DFT results

With HISS, we obtain for the point defect Pt(Al) in alpha-alumina (total magnetic moment 2 μB for q = -1 and 1 μB for q = -2) (remark: one charge is never the lowest (negative U)) a mass-weighted displacement ΔQ between the charge states (-1/-2) of 7.69 amu^½ Å and a largest displacement of an atom between the charge states (-1/-2) of 0.52 Å.
Calculations on the Mg(C)-H(i) complex in cubic diamond (carbon) (total magnetic moment 1 μB for q = 0 and 0 μB for q = -1) with HISS yield a mass-weighted displacement ΔQ between the charge states (0/-1) of 0.52 amu^½ Å and a largest displacement of an atom between the charge states (0/-1) of 0.14 Å.
With HSE06+D3(BJ), we obtain for an O vacancy near the a-Al2O3/monolayer-MoS2 interface (3.7 Å deep in the a-Al2O3 layer measured from interface 1, bonded to 3 Al) (remark: one site in one model; one charge is only metastable; includes a wider rearrangement of the stack; the defect moves or rebonds away from this site; not converged with the cell's size; a lower structure may be missing; this method missed its lab check; includes rebonding) a mass-weighted displacement ΔQ between the charge states (+2/0) of 15.0 amu^½ Å.
Calculations on H interstitial near the amorphous HfO2/amorphous In2O3 interface (depth of 2.1 Å in amorphous HfO2 from interface 1, 1 O neighbor(s) in charge state +1, 2 Hf and 1 In neighbor(s) in charge state -1) with HSE06 (remark: one site in one model; one charge is only metastable; not converged with the cell's size; its depth differs with its charge; this method missed its lab check; includes rebonding) yield a mass-weighted displacement ΔQ between the charge states (+1/-1) of 21.3 amu^½ Å.
Calculations on Pt on Zr's site in monoclinic ZrO2 (P21/c) (net spin 1 μB at charge -1 and 0 μB at charge -2, in a metastable form at charge -2) with HSE06 (remark: one charge is never the lowest (negative U)) yield a mass-weighted displacement ΔQ between the charge states (-1/-2) of 2.84 amu^½ Å and a largest displacement of an atom between the charge states (-1/-2) of 0.40 Å.
With HSE06, we obtain for a vacancy of Te in ZnTe (F-43m) (net spin 0 μB at charge +2 and 1 μB at charge +1) (remark: one charge is never the lowest (negative U)) a mass-weighted displacement ΔQ between the charge states (+2/+1) of 9.20 amu^½ Å and a largest displacement of an atom between the charge states (+2/+1) of 0.98 Å.
Calculations on vacant O site near the boundary between HfO2 and GaAs(110) (0.8 Å into the amorphous HfO2 from interface 1, the upper (110) face of GaAs against HfO2, at a site bonded to 1 Ga + 2 Hf) with HSE06 (remark: one site in one model; the glass itself may hold the carrier; not converged with the cell's size; this method missed its lab check; includes rebonding) yield a mass-weighted displacement ΔQ between the charge states (0/-2) of 29.0 amu^½ Å.
Calculations on the point defect Cr(Zn) in sphalerite (zinc sulfide) (total magnetic moment 4 μB for q = 0 and 5 μB for q = -1) with r2SCAN yield a mass-weighted displacement ΔQ between the charge states (0/-1) of 2.24 amu^½ Å and a largest displacement of an atom between the charge states (0/-1) of 0.09 Å.
With HISS, we obtain for Sc on Si's site in 3C-SiC (F-43m) (net spin 1 μB at charge 0 and 0 μB at charge -1) a mass-weighted displacement ΔQ between the charge states (0/-1) of 1.19 amu^½ Å and a largest displacement of an atom between the charge states (0/-1) of 0.16 Å.
Calculations on the point defect Bi(Sn) in rutile tin dioxide (total magnetic moment 1 μB for q = 0 and 0 μB for q = -1) with DD-r2SCAN yield a mass-weighted displacement ΔQ between the charge states (0/-1) of 1.33 amu^½ Å and a largest displacement of an atom between the charge states (0/-1) of 0.10 Å.
Calculations on an O vacancy near the o-HfO2(100)/a-Al2O3 interface (1.3 Å deep in the a-Al2O3 layer measured from interface 1, bonded to 3 Al) with HSE06 (remark: one site in one model; includes a wider rearrangement of the stack; not converged with the cell's size; a lower structure may be missing; this method missed its lab check; includes rebonding) yield a mass-weighted displacement ΔQ between the charge states (+2/0) of 20.2 amu^½ Å.
Calculations on Al on Ga's site next to a vacancy of Ga in InGaZnO4 (P2/m) (with its cations ordered, net spin 1 μB at charge 0 and 0 μB at charge -1) with HISS (remark: one charge is never the lowest (negative U)) yield a mass-weighted displacement ΔQ between the charge states (0/-1) of 3.64 amu^½ Å and a largest displacement of an atom between the charge states (0/-1) of 0.29 Å.
Calculations on Ti on Hf's site next to interstitial N in monoclinic HfO2 (P21/c) (net spin 1 μB at charge -2 and 0 μB at charge -3, in a metastable form at charge -2) with HSE06 (remark: one charge is never the lowest (negative U); the same atoms are lower as another defect) yield a mass-weighted displacement ΔQ between the charge states (-2/-3) of 5.70 amu^½ Å and a largest displacement of an atom between the charge states (-2/-3) of 0.39 Å.
With DD-r2SCAN, we obtain for the Bi(Si)-Si(i) complex in diamond cubic silicon (Fd-3m, no. 227) (net magnetization 0 μB (q = +1), 1 μB (q = 0), metastable geometry for q = +1) (remark: it has rearranged away from the named sites) a mass-weighted displacement ΔQ between the charge states (+1/0) of 1.50 amu^½ Å and a largest displacement of an atom between the charge states (+1/0) of 0.09 Å.
Calculations on the Zn(Ga)-V(Ga) complex in zinc-blende gallium arsenide (total magnetic moment 2 μB for q = 0 and 1 μB for q = -1) with DD-r2SCAN (remark: the same atoms are lower as another defect; it has rearranged away from the named sites) yield a mass-weighted displacement ΔQ between the charge states (0/-1) of 13.53 amu^½ Å and a largest displacement of an atom between the charge states (0/-1) of 1.34 Å.
Calculations on the point defect Ge(Cd) in zinc-blende cadmium telluride (total magnetic moment 1 μB for q = +1 and 0 μB for q = 0) with HISS yield a mass-weighted displacement ΔQ between the charge states (+1/0) of 3.91 amu^½ Å and a largest displacement of an atom between the charge states (+1/0) of 0.14 Å.
With HISS, we obtain for the point defect Fe(La) in hexagonal lanthanum oxide (P-3m1, no. 164) (net magnetization 6 μB (q = +3), 7 μB (q = +2), metastable geometry for q = +3) (remark: the same atoms are lower as another defect; may be a broken-symmetry spin state) a mass-weighted displacement ΔQ between the charge states (+3/+2) of 4.92 amu^½ Å and a largest displacement of an atom between the charge states (+3/+2) of 0.45 Å.
Calculations on the Al(Si)-H(i) complex in beta-silicon nitride (total magnetic moment 1 μB for q = -1 and 0 μB for q = -2) with r2SCAN (remark: one charge is never the lowest (negative U); it has rearranged away from the named sites; the pair isn't bound at some charges) yield a mass-weighted displacement ΔQ between the charge states (-1/-2) of 2.96 amu^½ Å and a largest displacement of an atom between the charge states (-1/-2) of 0.81 Å.
With DD-r2SCAN, we obtain for the point defect C(O) in B4 zinc oxide (net magnetization 0 μB (q = +6), 1 μB (q = +5), metastable geometry for q = +6) (remark: one charge is never the lowest (negative U); an unsure charge correction) a mass-weighted displacement ΔQ between the charge states (+6/+5) of 10.28 amu^½ Å and a largest displacement of an atom between the charge states (+6/+5) of 0.86 Å.
Calculations on V_In near the Al2O3/In0.5Ga0.5As(001) interface (As-terminated In0.5Ga0.5As) (5.4 Å into In0.5Ga0.5As from interface 2, lower As-terminated (001) In0.5Ga0.5As against Al2O3, site bonded to 4 As) with HSE06 (remark: one site in one model; a metastable level; the defect moves or rebonds away from this site; this method missed its lab check; includes rebonding) yield a mass-weighted displacement ΔQ between the charge states (+1/0) of 33.6 amu^½ Å.
With DD-r2SCAN, we obtain for the Bi(Ge)-P(Ge) complex in diamond-cubic germanium (total magnetic moment 0 μB for q = +2 and 1 μB for q = +1) (remark: one charge is never the lowest (negative U); the pair isn't bound at some charges) a mass-weighted displacement ΔQ between the charge states (+2/+1) of 2.97 amu^½ Å and a largest displacement of an atom between the charge states (+2/+1) of 0.25 Å.
With DD-r2SCAN, we obtain for the point defect La(Ca) in alpha-calcium fluoride (net magnetization 1 μB (q = 0), 0 μB (q = -1), metastable geometry for q = 0) a mass-weighted displacement ΔQ between the charge states (0/-1) of 2.19 amu^½ Å and a largest displacement of an atom between the charge states (0/-1) of 0.21 Å.
Calculations on Ge on Hf's site in HfZrO4 (Pc) (net spin 0 μB at charge 0 and 1 μB at charge -1) with HSE06 (remark: one charge is never the lowest (negative U)) yield a mass-weighted displacement ΔQ between the charge states (0/-1) of 4.60 amu^½ Å and a largest displacement of an atom between the charge states (0/-1) of 0.62 Å.
Calculations on the Mg(Al)-V(Al) complex in wurtzite aluminum nitride (total magnetic moment 2 μB for q = -2 and 1 μB for q = -3) with HSE06 (remark: the pair isn't bound at some charges) yield a mass-weighted displacement ΔQ between the charge states (-2/-3) of 1.22 amu^½ Å and a largest displacement of an atom between the charge states (-2/-3) of 0.13 Å.